According to r²SCAN+rVV10, HfO₂ (polar orthorhombic, No. 29) doped with Sc and W on 12.5% and 6.25% of the cation sites respectively (cell relaxed to zero stress, single Hf₂₆Sc₄W₂O₆₄ SQS, all units switched together via the tetragonal structure) (remark: not checked against measurements; the tetragonal structure is distorted) has a switching barrier of 51.9 meV per formula unit, an energy of the reversed state relative to the start, with the dopants left in place of 0.4 meV per formula unit and a spontaneous polarization (half the charge switched along c) of 51.5 μC/cm². At the r²SCAN ΔSCF on HSE06 geometries level, an O atom (bonded to 1 Si at 1.62 Å and 1 Hf at 1.97 Å with an angle of 132°; 2.4 Å from the defect's centre; 1.5 Å into the amorphous SiO2 from the interface) at interstitial H (charge -1; 2.3 Å into the amorphous SiO2 from the interface) in a stack of non-crystalline HfO₂ layer over a non-crystalline SiO₂ underlayer (remark: atoms' shifts narrowly missed their lab check; one small model of the interface; includes this model's interface dipole) shows a core-level O 1s binding-energy shift (relative to the mean line inside the amorphous HfO2 without the defect) of -0.13 eV. According to r²SCAN on HSE06 geometries, Ge on Ga's site next to interstitial N in wurtzite GaN (P63mc) (charge +1, spin 1/2, about C1 symmetry, nucleus: N with 1 N at 1.33 Å and 2 Ga at 1.89 to 1.90 Å, part of the defect and with the most spin) (remark: in a test radical the isotropic part was over 25% off the all-electron value) has an isotropic ¹⁴N hyperfine coupling a of 34.9 MHz and an axial ¹⁴N hyperfine coupling b (A∥ = a + 2b) of 27.8 MHz. According to LAK ΔSCF on r²SCAN geometries, a Ga atom (neighbours O at 1.81, 1.84, 1.85 and 1.91 Å; nearest metal In at 3.10 Å; 2.43 Å from the defect) at interstitial H (charge +1; as a hydroxyl; nearest metals Ga at 2.4 Å, Zn at 2.5 Å, In at 2.9 Å, Zn at 3.0 Å and Ga at 3.3 Å) in amorphous InGaZnO₄ quenched at 3 K/ps (remark: not checked against measurements; a learned potential made the glass; without the cell's charged background, about 0.2 eV higher per unit of positive charge) has a core-level Ga 2p binding-energy shift (relative to its element's mean in the defect-free film) of 0.49 eV. According to RPBE on r²SCAN+rVV10 geometries, an orthorhombic (Pca2_1) HfO₂(001) ferroelectric capacitor with Mo(110) electrodes at zero bias (8 cation planes thick, bcc Mo strained to fit the film, abrupt single-domain model, polarization counted from cubic fluorite, with 1/2 O removed for each outermost cation at its top interface, polarized away from the top interface) (remark: not checked against measurements) has a shift of the top interface's electron barrier from the stoichiometric interface's of -0.22 eV. According to HSE06-D3(BJ)//r²SCAN+rVV10 with a ωB97M-V cluster correction, the etch step (*Si)3Si(OH) + HCl(g) → (*Si)2SiCl(OH) + *SiH (HCl breaking the Si-Si back bond) on Si(111), with one OH on each top Si atom (1.15 nm² cell) (remark: r2SCAN+rVV10 missed its lab check on barriers; a higher saddle may lie on the way; a lower path may exist; the saddle covers only a later part of the step; the saddle covers only part of the step) has a reverse barrier of 1.53 eV. According to HSE06, the complex formed by an Y-for-La substitution and an Y-for-La substitution in hexagonal lanthanum(III) oxide (#164) (energetically preferred configuration in each charge state) (remark: not checked against measurements) has a relaxation volume (charge -1, Fermi level at the valence band top) of -10.9 Å³ and a relaxation volume (charge -1, Fermi level at the conduction band bottom) of -11.8 Å³. According to r²SCAN+rVV10, the reaction Ti* + 4 F* + HNMe2(g) → Ti vacancy + TiF3(NMe2)(g) + HF(g) at a top Ti atom (originally bonded to 4 O and 2 F) on fluorinated anatase TiO₂(101), with 10.3 F per nm² (1.16 nm² slab cell) (remark: this method missed its lab check on which materials etch) has an overall reaction energy per atom removed of 4.41 eV. At the r²SCAN on HSE06 geometries level, the complex formed by a C-for-O substitution and a C-for-O substitution in monoclinic zirconium oxide (charge +1, spin 1/2, on the O site with 3 Zr at a mean 2.09 Å and the O site with 3 Zr at a mean 2.09 Å, about C1 symmetry, nucleus: O with 4 Zr at 2.12 to 2.31 Å, 3.69 Å from the atom with the most spin) shows a quadrupole coupling eQVzz/h of ¹⁷O of 0.69 MHz and a net spin on the atom (in its Voronoi cell) of 0.018 electrons. According to PBEsol, P at the Σ11 (113)[1-10] symmetric tilt grain boundary in bcc Mo (1.01 solute atoms per nm²) (remark: the same calculation in r2SCAN missed its lab check) has a segregation energy from its most stable site in bulk Mo (negative if bound) (most stable site) of -2.04 eV. At the RPBE on r²SCAN geometries level, Rh on Ta's site in Ta (P42/mnm) (the lowest of the inequivalent sites) (remark: not checked against measurements) shows a solution energy (against bulk Rh) of -1.31 eV. At the r²SCAN+rVV10 level, wurtzite AlN with Ca on 8.33% of the cation sites and Zr on 8.33% of the cation sites ((0001) film at +1% biaxial strain, one quasi-random Al40Ca4Zr4N48 cell, lowest unconstrained path found for polarization reversal in 48 formula units) shows a volume per cation site (at the transition state) of 22.91 Å³, a c/a ratio (at the transition state) of 1.557 and a calculated band gap (at the transition state) of 2.75 eV. According to harmonic transition-state theory on optB88-vdW//rev-vdW-DF2, Si₃H₈(ads) → SiH₃SiHSiH₃(ads) + H(ads) on Ti₅Si₃(0001) with mixed Si/Ti termination (remark: the same calculation in rev-vdW-DF2 missed its lab check on barriers; the program warned about an electronic state; it probably has a faster way to split) has a log10 of the forward rate constant in s⁻¹ (200 °C) of 10.5, a log10 of the forward rate constant in s⁻¹ (300 °C) of 11.0, a log10 of the forward rate constant in s⁻¹ (400 °C) of 11.3, a log10 of the backward rate constant in s⁻¹ (300 °C, per site at unit coverages) of -2.0 and a log10 of the reaction probability per collision from the gas (300 °C) of 0.0. According to PBEsol on r²SCAN geometries, vacancy-mediated migration of Al in cubic hafnium(IV) carbide (#225) (substitutional on the C site, paired with a C vacancy, chemical potentials limited by the elemental phases or spontaneous vacancy formation, competing compounds neglected) (remark: the same calculation in r2SCAN missed its lab check; diffusion in real samples may be far faster) has an activation energy of diffusion with equilibrium vacancies (Hf-rich) of 2.81 eV and an activation energy of diffusion with equilibrium vacancies (C-rich) of 4.02 eV. At the harmonic transition-state theory on r²SCAN+rVV10//rev-vdW-DF2 level, the reaction MoH2Cp2* → MoHCp2* + H* on Si-terminated tetragonal MoSi2(112) precovered with 4.8 CH3 per nm² (slab cell with a surface area of 1.65 nm²) (remark: the same calculation in rev-vdW-DF2 missed its lab check on clean surfaces' barriers; the surface itself rearranges; the layer rearranges into a higher form than its reference, and a lower one may exist; may be too fast, as any rise to the separated fragments isn't counted) shows a log10 of the forward rate constant in s⁻¹ (200 °C) of 4.6, a log10 of the forward rate constant in s⁻¹ (300 °C) of 5.9, a log10 of the forward rate constant in s⁻¹ (400 °C) of 6.9 and a log10 of the reaction probability per collision from the gas (300 °C, if the layer doesn't block it) of -7.3. According to PBEsol (partly with r²SCAN force constants) + T-matrix and Boltzmann transport, Al on Zn's site in zinc-blende ZnSe (F-43m) (charge +1, no free-carrier scattering, 1e20 defects/cm³) (remark: the same calculation in r2SCAN missed its lab check on dopants that give free carriers) has a lattice thermal conductivity at 300 K (with only the defect's mass change) of 17.2 W/(m K). According to r²SCAN+rVV10, the reaction Si-O + HCl → Si-Cl + H-O of one molecule with one Si-O bond in SiO₂ (amorphous, ordinary density, from bond switching) (representative scissile bond of 1.62 Å, attacked Si center 4-fold coordinated by O, departing O 2-fold by Si with a bond angle of 127°) (remark: the glass is a bond-switching model) has a zero-point correction to the energy of the molecule beside the bond before it reacts (relative to the free gas and the empty glass) of 0.06 eV and a zero-point correction to the reaction energy (from the free gas and the empty glass) of 0.13 eV. At the r²SCAN on HSE06 geometries level, the complex formed by a H interstitial and a Cd-for-Ga substitution in zinc-blende gallium monophosphide (charge -1, spin 1/2, about C3v symmetry, nucleus: Ga with 4 P at 2.34 to 2.36 Å, 4.89 Å from the atom with the most spin, mean of 3 alike) (remark: this charge is never the stable one) shows a net spin on the atom (in its Voronoi cell) of 0.005 electrons. At the HSE06 on r²SCAN geometries level, an O atom (bonded to 3 In; 3.98 Å from the defect) at interstitial H (charge +1; as a hydroxyl; nearest metals In at 2.6 Å, Ga at 2.7 Å, In at 2.7 Å, In at 3.3 Å and In at 3.4 Å) in a-InGaZnO (In:Ga:Zn = 10:1:1) (remark: such values missed their lab check; a learned potential made the glass; includes a lasting rearrangement of the glass) shows a quadrupole coupling C_Q of ¹⁷O of 4.80 MHz. According to PBEsol ΔSCF on r²SCAN geometries, the complex formed by a C monovacancy and a Ti-for-Si substitution in 4H-carborundum (4H polytype, charge -2, on the C site with 4 Si at 1.88 to 1.90 Å and the Si site with 4 C at 1.88 to 1.89 Å, atom: C with 3 Si at 1.85 to 1.86 Å and 1 Ti at 2.19 Å, 2.2 Å from the defect) (remark: such values missed their lab check) has a core-level C 1s binding-energy shift (relative to the same site in the perfect crystal) of -1.30 eV and a core-level C 1s binding-energy shift (relative to the mean over C's sites in the perfect crystal) of -1.27 eV. According to HSE06 on r²SCAN geometries, a Ga atom (bonded to 4 O at 1.78 to 1.89 Å) (the higher in coupling of 2 such) in amorphous Ga-Zn oxide (Ga:Zn = 1:1) (defect-free, quenched sample 4) (remark: such values missed their lab check; a learned potential made the glass; the sign means little, as η is near 1) has a quadrupole coupling C_Q of ⁷¹Ga of 18.9 MHz. According to PBEsol on HSE06 geometries, the complex formed by a Ga-for-Al substitution and a C-for-Al substitution in α-aluminium oxide (#167) (charge 0, spin 1/2, about C1 symmetry, nucleus: O with 1 C at 1.39 Å and 3 Al at 1.96 to 2.17 Å, 1.39 Å from the atom with the most spin) (remark: this charge is never the stable one) has an isotropic ¹⁷O hyperfine coupling a of -10.4 MHz, an axial ¹⁷O hyperfine coupling b (A∥ = a + 2b) of -13.4 MHz, a quadrupole coupling eQVzz/h of ¹⁷O of -8.49 MHz and a net spin on the atom (in its Voronoi cell) of 0.073 electrons. According to harmonic transition-state theory on optB88-vdW//rev-vdW-DF2, the reaction Rh(hfac)(CO)₂* → Rh(CF₃C(O)CC(CF₃)O)(CO)₂* + H* on Rh(111) precovered with 2.5 CH₃ per nm² (1.57 nm² cell, hfac: hexafluoroacetylacetonate) (remark: the same calculation in rev-vdW-DF2 missed its lab check on clean surfaces' barriers; the search may have missed a lower arrangement of the layer; may be too fast, as any rise to the separated fragments isn't counted) has a log10 of the forward rate constant in s⁻¹ (200 °C) of 0.4, a log10 of the forward rate constant in s⁻¹ (300 °C) of 2.8, a log10 of the forward rate constant in s⁻¹ (400 °C) of 4.4 and a log10 of the reaction probability per collision from the gas (300 °C, if the layer doesn't block it) of 0.0. At the ωB97M-V/C-PCM//B3LYP-D4 level, the aqueous cleavage of the P-O bond of PO(OH)2-OPO(OH)2 (a cluster model of phosphosilicate glass) by F⁻ (explicit solvation by 3 further H2O, 1 mol dm⁻³ etchant, by an associative mechanism) (remark: this method missed its lab check) shows a Gibbs energy of the reactant complex relative to the separated reactants (25 °C) of -60.0 kJ/mol.